First-principles data

When gaseous NbI4 is calculated with PBE0-D3(BJ), the r(Nb-I) between the central atom and the ligand is 2.613 Å, the intrinsic atomic orbital partial charge on the central niobium is 0.74 e and the Bader partial charge on the Nb centre is 1.60 e.
When the gas-phase formation of Nb(CH3)I4 and Al(CH3)2I from NbI5 and Al(CH3)3 via ligand exchange is calculated with ωB97X-D3(BJ), the R_Nb–I (reacting bond in reactant 1) is 2.60 Å, the MBO(Nb–I) for the reacting bond in the first reactant is 1.27, the q_Hirshfeld(Nb) in the first reactant is 0.46 e, the R_Al–C (reacting bond in reactant 2) is 1.96 Å, the Mayer bond order of the second reactant's reacting aluminum–carbon bond is 1.05 and the Hirshfeld atomic charge q(Al) in the second reactant is 0.59 e.
When the product complex of the gas-phase ligand exchange NbI5 + AlH3 → NbHI4 + AlH2I (singlet) is calculated with ωB97X-D3(BJ), the Nb-I bond length (bond that breaks during the reaction) is 4.59 Å, the Nb-I Mayer bond order (bond broken by the reaction) is 0.00, the Al-H bond length (bond that breaks during the reaction) is 2.52 Å, the Al-H Mayer bond order (bond broken by the reaction) is 0.03, the niobium–hydrogen distance for the bond that the reaction forms is 1.71 Å and the Nb-H Mayer bond order (bond formed by the reaction) is 0.88.